Calculated properties

LAK with a full core hole on r²SCAN geometries predicts that an O atom (neighbours Ga at 1.98 Å (which has 5 O), Zn at 2.04 Å (4 O), In at 2.11 Å (5 O), Ga at 2.21 Å (5 O)) in In-Ga-Zn oxide (amorphous, 2:3:1 metal atomic ratio) (no defects, quench no. 7, restructured to lower energy, spectral broadening 1 eV, energy calibration based on the experimental peak position of ZnO) (remark: such values missed their lab check; a learned potential made the glass) has an O K-edge onset energy (σ = 0.25 Mb) of 531.73 eV, an O K-edge XAS centroid (528–548 eV) of 538.65 eV, an energy position of peak 1 of 3 in the O K-edge X-ray absorption near-edge structure of 534.0 eV, an energy of the 2nd of 3 maxima in the oxygen K-edge X-ray absorption spectrum of 537.8 eV and an O K-edge absorption peak energy (3rd of 3 peaks) of 539.5 eV.
RPBE//r²SCAN+rVV10 gives the removal of one surface atom as PdF2(g) on initially bare Pd(111), after adsorbing 3.8 F per nm² (0.79 nm² cell) (remark: not checked against measurements; an upper bound; its electronic state is in doubt; r2SCAN+rVV10's magnetism here may be an artefact) a ΔE_rem (minimum over sites found, any ligands supplied by the surface) of 2.51 eV.
PBEsol on HSE06 geometries gives a Hg substitutional on Ti (Hg(Ti)) in tetragonal SrTiO3 in I4/mcm, no. 140 (charge -1, spin 1/2, about C1 symmetry, nucleus: O with 1 Ti at 1.91 Å, 1 Hg at 2.09 Å and 4 Sr at 2.56 to 3.04 Å, 2.09 Å from the atom with the most spin, mean of 2 alike) (remark: this charge is never the stable one; some of the distortion may be the host's own) a ¹⁷O isotropic hyperfine coupling constant of -39.2 MHz, a ¹⁷O dipolar hyperfine coupling T (A∥ = a_iso + 2T) of -24.1 MHz, a ¹⁷O CQ of -5.74 MHz and a net unpaired spin inside the atomic Voronoi polyhedron of 0.150 electrons.
HSE06-D3(BJ)//r²SCAN+rVV10 with a ωB97M-V cluster correction predicts that the reaction O-SiH2I* + OH → O-SiHI* + H2O (hydrogen abstraction by a radical; following O-H* + SiH2I2 → O-SiH2I* + HI; the grafted Si is bonded to one O of the surface) on (101) surface of α-cristobalite SiO2 with 4.9 Q³ silanols per nm² (A_cell = 1.63 nm²) (remark: not checked against measurements; no other adsorption site was searched) has an adsorption energy prior to reaction (negative values indicate binding) of -0.33 eV.
PBEsol ΔSCF on r²SCAN+rVV10 geometries gives an N atom (in C4H13N2Si; bonded to 2 C and Si) of the adsorbed product of the step O-H* + SiH(NMe2)3 → O-SiH(NMe2)2* + HNMe2 on hydroxylated bixbyite In2O3(111), with 3.4 bridging OH per nm² (coverage 0.56 per nm²) (remark: not checked against measurements; the product may have lower forms) a shift in nitrogen 1s binding energy from that of nitrogen bonded to 2 C and Si in tris(dimethylamino)silane vapour of -0.61 eV.
r2SCAN gives a Zn atom (bonded to 4 O; 3.65 Å from the defect) at an O vacancy with one H 2.4 Å away (charge -1; as H on metal; the missing O was bonded to 1 In, 1 Ga and 2 Zn; the metals nearest to the vacant site are Zn at 1.5 Å, Zn at 1.6 Å, In at 2.0 Å, Ga at 3.0 Å and Ga at 3.6 Å) in In-Ga-Zn oxide (amorphous, 1:1:2 metal atomic ratio) (remark: such values missed their lab check; a learned potential made the glass; it may ionize in a larger cell; metals trap two of the electrons, and in HSE06 such forms are almost never as stable as charge +1; includes a lasting rearrangement of the glass) an electric quadrupole interaction constant C_Q(⁶⁷Zn) of 24.3 MHz and a quadrupolar asymmetry parameter ηQ of 0.61.
HSE06 gives C_O-H complex near the a-Al2O3/a-InGaZnO4 interface (d_int = 6.9 Å (in a-InGaZnO4, from interface #1)) (remark: one site in one model; includes a wider rearrangement of the stack; an unsure charge correction; not checked against measurements) a binding energy Eb referenced to an isolated H atom, positive for a bound state, with the defect charge unchanged at +5 of 3.52 eV.
r2SCAN predicts that an O atom (bonded to 2 Ga and 1 Zn; 3.24 Å from the defect) at interstitial H (charge -1; as H on metal; nearest metals Ga at 1.5 Å, Ga at 2.5 Å, Ga at 2.8 Å, Ga at 2.9 Å and Ga at 2.9 Å) in non-crystalline Ga-Zn oxide of metal composition Ga:Zn = 5:1 (remark: such values missed their lab check; a learned potential made the glass; usually not the lowest form at this charge; includes a lasting rearrangement of the glass) has a ¹⁷O quadrupolar coupling constant C_Q of 3.72 MHz and a quadrupolar asymmetry parameter ηQ of 0.58.
r2SCAN gives an In atom (bonded to 6 O; 3.60 Å from the defect) at interstitial H (charge -1; as H on metal; nearest metals In at 1.9 Å, In at 1.9 Å, In at 2.5 Å, In at 3.1 Å and In at 3.4 Å) in non-crystalline In-Zn oxide of metal composition In:Zn = 2:1 (remark: such values missed their lab check, which had only other elements; a learned potential made the glass; the structure isn't a minimum in HSE06; usually not the lowest form at this charge; includes a lasting rearrangement of the glass; the sign means little, as η is near 1) a ¹¹⁵In quadrupolar coupling constant C_Q of 157 MHz and a quadrupolar asymmetry parameter ηQ of 1.
HSE06 on r²SCAN geometries gives amorphous In2O3 with one added Ag atom (defect charge +1, ensemble average over cells) (remark: not checked against measurements; a learned potential made the glass; a lower path may be missing) a migration barrier over 10 Å from the lowest-energy site of 1.75 eV.
transition-state theory on rev-vdW-DF2 with r²SCAN+rVV10's prefactor gives Sb/WC(0001) (W-terminated, clean), single adatom (remark: the same calculation in r2SCAN+rVV10 missed its lab check on barriers) a Γ_hop per path in the easiest direction at 25 °C of 33000 s⁻¹, a Γ_hop per path in the easiest direction at 100 °C of 1.2e+06 s⁻¹, a Γ_hop per path in the easiest direction at 250 °C of 6.6e+07 s⁻¹ and a Γ_hop per path in the easiest direction at 400 °C of 6.2e+08 s⁻¹.
PBEsol ΔSCF on r²SCAN+rVV10 geometries gives a surface Mg atom (bonded to 5 O, and to Al of the adsorbate; 0.1 Å below the adsorbate-free surface's top heavy atom; one of 2 alike) beside the adsorbed product of the step AlMe3 → AlMe2* + Me* on clean (100)-oriented MgO surface (θ = 0.71 nm⁻²) (remark: its lab check passed, but had no case like this; the product may have lower forms) a magnesium 2p3/2 core-electron binding energy shift (ΔCEBE) from the same level in the substrate of 0.43 eV.
ωB97X-D3(BJ) gives the homogeneous gas reaction in which Pt(CH3)2(CO)2 oxidatively adds H2O to afford PtH(CH3)2(OH)(CO)2 (remark: the path may end in a higher isomer of the product) an oxygen–hydrogen distance across the broken bond in the product of 3.66 Å, a Mayer bond index for the cleaved O-H bond in the product of 0.10, a r(Pt–O) for the bond formed in the product of 2.08 Å, a Mayer bond order of the new Pt-O bond in the product of 0.63, a r(Pt–H) for the bond formed in the product of 1.58 Å and a Mayer bond order of the new Pt-H bond in the product of 0.83.
r2SCAN predicts that a (V_O + 2H) defect near the interface of orthorhombic Hf0.5Zr0.5O2(100) on an amorphous SiO2 layer (d_int = 1.9 Å (in a-SiO2, from interface #1)) (remark: one site in one model; the passivant doesn't stay bonded at the defect; not checked against measurements) has a binding energy of 2 H relative to free atoms (positive = bound), in charge state 0 before and after of 4.52 eV and a binding energy (positive if bound) relative to 2 free H atoms (Fermi level at mid-gap of orthorhombic Hf0.5Zr0.5O2) of 5.68 eV.
r²SCAN+rVV10 predicts that the band of the rock of CH3 bonded to Si (mixed with the antisymmetric Si-C stretch of CH3 bonded to Si; the 2nd highest in wavenumber of 3 such; 2 modes per cell) at the reacting site after the step N-H* + SiMe3(NMe2) → N-SiMe3* + HNMe2 on (10-10)-oriented β-Si3N4 with 4.5 NH2 and 4.5 NH surface species per nm² (1.3 nm² per periodic cell) (remark: such values missed their lab check in r2SCAN+rVV10; the product may have lower forms) has a lowest harmonic frequency in the band of 765 cm⁻¹ and a harmonic wavenumber of the highest mode in the band of 781 cm⁻¹.
r²SCAN on HSE06 geometries gives a S substitutional on O (S(O)) in beta-Ga2O3 in C2/m, no. 12 (charge +1, spin 1/2, on the O site with 3 Ga at a mean 1.91 Å, about C1 symmetry, nucleus: O with 3 Ga at 1.85 to 1.92 Å, 3.24 Å from the atom with the most spin) (remark: this charge is never the stable one; in a test radical the isotropic part was over 25% off the all-electron value) a ¹⁷O isotropic hyperfine coupling constant of -11.4 MHz and a ¹⁷O dipolar hyperfine coupling T (A∥ = a_iso + 2T) of -5.34 MHz.